near-interface C dangling bond with three Si neighbours in SiO₂ on the polar 4H-SiC surfaces, 0.8 Å into the 4H-SiC from interface 2, the C face, (000-1), of 4H-SiC against SiO2, total charge 0, reaction: C-H + NH3 → C-NH2 + H2 by HISS + transition-state theory with a kT/h prefactor (remark: one path at one site in one model; an end point may not be fully relaxed; not checked against measurements) → common logarithm of the forward rate coefficient in s⁻¹, with zero-point correction, at 125 °C -52.0, common logarithm of the forward rate coefficient in s⁻¹, with zero-point correction, at 400 °C -25.2, common logarithm of the zero-point-corrected back-reaction rate in s⁻¹ at 125 °C -33.2, common logarithm of the zero-point-corrected back-reaction rate in s⁻¹ at 400 °C -14.1
IrF₆ adsorbed on Ir(211) already carrying 11.0 F adatoms per square nanometre, supercell area of 1.09 nm² by optB88-vdW//rev-vdW-DF2 (remark: the same calculation in rev-vdW-DF2 missed its lab check on clean surfaces; the layer rearranges into a higher form than its reference, and a lower one may exist) → adsorption energy, with more negative values meaning stronger binding -0.75 eV
CH₃CH₂C(a) → CH₃CHC(a) + H(a) on the Si-terminated (110) face of Mo₅Si₃ by optB88-vdW//rev-vdW-DF2 (remark: the same calculation in rev-vdW-DF2 missed its lab check) → forward activation barrier from the adsorbed reactant 0.54 eV
trimethylindium adsorbed on clean InAs(110), molecular adsorption, coverage 0.64 nm⁻² by HSE06-D3//r2SCAN+rVV10 (remark: the same calculation in r2SCAN+rVV10 missed its lab check; partly dissociated, with a bond stretched by over 18%; at best metastable, as a reacted form is lower in r2SCAN+rVV10) → E_ad (negative values indicate attraction to the surface) -1.47 eV
F/H-terminated GaN(101̄0) (one F per surface Ga, one H per surface N), etch step *GaF + *NH + HF(g) → *GaF-F + *NH-H (HF splitting its H-F bond over GaF and NH), cell area 0.99 nm² by r2SCAN+rVV10 → barrier ZPE correction (referenced to the adsorbed initial state) -0.09 eV, zero-point correction to the barrier measured from the separated reactants -0.01 eV, ΔZPE for reactant adsorption 0.08 eV, vibrational zero-point correction to the product energy with respect to the infinitely separated reactants 0.12 eV
gas-phase dissociation SeCl(OtBu)⁻ → SeCl⁻ + OtBu by ωB97M-V//ωB97X-D3(BJ) (remark: not checked against measurements) → E_diss at 0 K 1.64 eV
4-atom Sn cluster on Si(100)-(2×1):H with one H on each dimer atom, most stable of the structures adsorbed flat by r2SCAN+rVV10 → shortest Sn-Sn distance in the cluster 2.82 Å, distance to the nearest surface H atom 2.45 Å, overall charge state of the cluster from Bader charge analysis 0.07 e, net Hirshfeld spin moment of the cluster 0.0 μ_B, adhesion energy of the cluster to the support, without cluster relaxation energy (positive = attractive) 0.52 eV
In2O3 (Ia-3) with Nb on 1.56% of the In sites (4.8×10²⁰ cm⁻³), periodic array of neutral dopants, site beside 6 O, at the undoped r2SCAN lattice, site symmetry 2, no spin-orbit coupling by r²SCAN (remark: not checked against measurements) → doped-to-undoped band velocity ratio at the Fermi surface, corrected for supercell band folding 0.98, spectral weight of the unfolded band at the Fermi surface 98 %, Nb band character at E_F 0.5 %, host band weight on the substitution site before doping (at the Fermi surface) 0.8 %
4H-SiC, point defect Se_C, 4H polytype, charge +1, spin 1/2, on the hexagonal site of C, about Cs symmetry, nucleus: C with 4 Si at 1.84 to 1.89 Å, 1.84 Å from the atom with the most spin, mean of 2 alike by r2SCAN on HSE06 geometries (remark: in a test radical the isotropic part was over 25% off the all-electron value) → ¹³C Fermi contact term a 24.5 MHz, anisotropic ¹³C HFC A_aniso (A∥ = A_iso + 2A_aniso) 1.93 MHz
the reaction Al(CH3CH(CH2)CH3)Cl2* → Al(CH3CH(CH2)CH3)Cl* + Cl* on Al/Cu-terminated η2-CuAl(001) (axes b < c < a) by harmonic transition-state theory on r2SCAN+rVV10//rev-vdW-DF2 (remark: the same calculation in rev-vdW-DF2 missed its lab check on barriers) → log10 of the rate constant of the forward reaction in s⁻¹ at 200 °C 5.7, log10 of the rate constant of the forward reaction in s⁻¹ at 300 °C 7.0, log10 of the rate constant of the forward reaction in s⁻¹ at 400 °C 7.9, log10 of the reverse rate coefficient in s⁻¹ per surface site at 300 °C, for unit coverages of the reacting species 10.0, log10 of the reaction probability per incident gas molecule at 300 °C 0.0
amorphous In-Ga-Zn oxide (In:Ga:Zn = 2:3:1), O atom (of a hydroxyl; neighbours Ga at 1.89 Å (which has 4 O), Ga at 1.92 Å (5 O); H at 0.972 Å; 0.97 Å from the defect) at interstitial H (charge -1; as a hydroxyl; nearest metals Ga at 2.6 Å, Ga at 2.6 Å, Ga at 2.8 Å, Ga at 3.4 Å and Zn at 3.4 Å) by HSE06 ΔSCF on r2SCAN geometries (remark: a learned potential made the glass; it may ionize in a larger cell; metals trap two of the electrons, and in HSE06 such forms are almost never as stable as charge +1; without the cell's charged background, about 0.2 eV higher per unit of positive charge) → core-electron binding energy shift ΔCEBE of O 1s from the O mean in the defect-free film 2.32 eV
gas-phase ion-pair formation e⁻ + GeCl(NMe2) → GeCl⁻ + NMe2⁺ (rearranged) + e⁻ by B2GP-PLYP-D3(BJ)//ωB97X-D3(BJ) (remark: not checked against measurements) → thermodynamic threshold (T = 0 K) 7.90 eV